When the reaction NH2* + NH* → NH3* + N* on N-terminated ε-TaN(10-11) is calculated with harmonic transition-state theory on rev-vdW-DF2 (remark: this method missed its lab check on barriers), the log10 of the forward rate constant in s⁻¹ (200 °C, per site at unit coverages) is -1.2, the log10 of the forward rate constant in s⁻¹ (300 °C, per site at unit coverages) is 1.3, the log10 of the forward rate constant in s⁻¹ (400 °C, per site at unit coverages) is 3.1 and the log10 of the backward rate constant in s⁻¹ (300 °C, per site at unit coverages) is 11.1.
We ran HSE06 band edges on the r2SCAN+rVV10 line-up on a short-circuited Ir(001)/KNbO3(001)/Ir(001) capacitor with a tetragonal P4mm film (17 cation planes thick, ending in KO, fcc Ir strained to fit the film, abrupt single-domain model) (remark: this method missed its lab check; carriers spilled into the film in r2SCAN+rVV10, so barriers and fields reflect a pinned band edge, not the interface) and found that its electron barrier (interface that the polarization points away from) is 0.76 eV, its electron barrier (interface that the polarization points toward) is 0.20 eV, its hole barrier (interface that the polarization points away from) is 2.15 eV and its hole barrier (interface that the polarization points toward) is 2.71 eV.
When lanthanum incorporated on the gallium sublattice in rhombohedral IGZO (ZnInGaO4) (No. 160) (ordered cell, neutral defect density 1e20 cm⁻³) is calculated with HSE06 (partly with r2SCAN force constants) + T-matrix and Boltzmann transport (remark: the same calculation in r2SCAN missed its lab check; the real, disordered material conducts heat much less well), the mean phonon-defect scattering rate from the force-constant change alone (0.5 THz) is 0.012 ns⁻¹, the mean phonon-defect scattering rate from the force-constant change alone (1 THz) is 0.22 ns⁻¹, the mean phonon-defect scattering rate from the force-constant change alone (1.5 THz) is 1.6 ns⁻¹, the mean phonon-defect scattering rate from the force-constant change alone (2 THz) is 39 ns⁻¹, the mean phonon-defect scattering rate from the force-constant change alone (3 THz) is 66 ns⁻¹ and the mean phonon-defect scattering rate from the force-constant change alone (4 THz) is 53 ns⁻¹.
When interstitial O at the Si-terminated CoSi2(111)–N-terminated WC-type TaN(0001) coincidence boundary (1 solute per 0.86 nm², 7:12 surface unit cell match, twist angle 10.9°, TaN strain -2.2% and -2.2%) is calculated with DFT (PBEsol) (remark: the same calculation in r2SCAN missed its lab check; an idealized interface, with no sites tried inside the TaN; a lower structure may exist; the clean interface may be only metastable; the fracture surfaces are metastable; a lower, rearranged form isn't counted; the conductor would break within itself first), the Rice-Wang change in the work of separation per solute atom (negative if embrittling) (solute on the CoSi2 fracture surface) is -0.35 eV.
We ran r2SCAN+rVV10 on the reaction Hf(MeCp)2Me(OMe) → C14H19HfO* + H* (by C-H scission; Hf(MeCp)2Me(OMe) = methoxo(methyl)bis(methylcyclopentadienyl)hafnium) at a full inhibitor layer of trimethoxy(propyl)silane (bound by Si(nPr)(OMe)3 → SiC6H15O3* + ½ H2; 1.9 per nm²) on bare Ru(0001) (1.57 nm² cell) and found that its reacting C-H distance at the transition state is 1.86 Å, its reacting H-Ru distance at the transition state is 2.00 Å and its reacting C-Ru distance at the transition state is 3.28 Å.
When gaseous GaHCl (name: chlorohydridogallium) is calculated with ωB97M-V//ωB97X-D3(BJ), the Ga 4p share of the orbital emptied by vertical ionization is 32 %, the Ga 4s share of the orbital emptied by vertical ionization is 29 %, the H 1s share of the orbital emptied by vertical ionization is 16 %, the Cl 3p share of the orbital emptied by vertical ionization is 15 %, the share of the orbital emptied by vertical ionization that lies outside the free atoms' occupied shells is 7 % and the root-mean-square radius of the orbital emptied by vertical ionization is 1.8 Å.
When an isolated slab with 6 metal-atom layers built from bulk ferroelectric Pca21 HfO2 in the (001) orientation (polar axis: c, biaxial strain: -1.5%, adsorbates: none, face labels: by as-cut polarization) is calculated with PBEsol on r2SCAN+rVV10 geometries (remark: not checked against measurements), the energy of the equally strained crystal that it was cut from relative to the bulk monoclinic (P21/c) phase without strain is 84.0 meV per cation.
When bis(dimethylamino)dimethylsilane adsorbed on clean (0001) surface of cobalt (0.84 nm² periodic slab, gas held at 10 Pa) is calculated with transition-state theory on r2SCAN+rVV10 (remark: crowded by its periodic images), the log10 of the equilibrium fractional coverage by the intact molecule, ignoring reactions (250 °C) is -3.1.
When rock salt GaN with Mg on 8.33% of the cation sites and Nb on 4.17% of the cation sites (stress-free, one quasi-random Ga42Mg4Nb2N48 cell) is calculated with DFT (PBEsol) (remark: not checked against measurements), the lattice constant a is 4.245 Å.
When hexagonal dipalladium silicide (Pd2Si) (No. 189) (0.2 atomic percent excess palladium) is calculated with r2SCAN + transition-state theory with r2SCAN vibrations (remark: this method missed its lab check on diffusion in compounds; the vibrations may not be converged with the k-points; the crystal distorts easily, so it may depend on the cell; may be far off, as the crystal is nearly unstable; a lower path may exist), the log10 of the net-transport (not tracer) diffusivity of Pd in cm²/s at 100 °C (in the basal plane) is -12.5, the log10 of the net-transport (not tracer) diffusivity of Pd in cm²/s at 300 °C (in the basal plane) is -10.4, the log10 of the net-transport (not tracer) diffusivity of Pd in cm²/s at 400 °C (in the basal plane) is -9.8 and the prefactor of the net-transport (not tracer) diffusivity of Pd (in the basal plane) is 3e-07 cm²/s.
When a complex of phosphorus incorporated on the carbon sublattice and a vacant carbon site in 4H-carborundum (4H polytype, charge +2, spin 1/2, on the quasi-cubic site of C and the quasi-cubic site of C, about C1 symmetry, nucleus: Si with 3 C at 1.87 to 1.91 Å and 1 Si at 2.63 Å, 3.31 Å from the atom with the most spin) is calculated with PBEsol on HSE06 geometries, the net spin on the atom (in its Voronoi cell) is 0.079 electrons.
When an Al atom (in C9H23Al2O2; bonded to 2 O and C, and to O of the surface) of the adsorbed product of the step O-SiMe3* + [AlMe2(OiPr)]2 → O-Al2Me3(OiPr)2* + SiMe4 (earlier: SiMe3(NMe2) binds at O-H and loses NMe2 as HNMe2) on (101)-oriented α-cristobalite SiO2 with a single-silanol surface concentration of 4.9 × 10¹⁴ cm⁻² (θ = 0.61 nm⁻²) is calculated with HSE06 ΔSCF on r2SCAN+rVV10 geometries (remark: its lab check passed, but had no case like this; its calibration, in a metal, may not carry over; the product may have lower forms), the core-level Al 2p3/2 binding energy (from the vacuum level of the adsorbate-free surface, calibrated to one measured line) is 79.47 eV.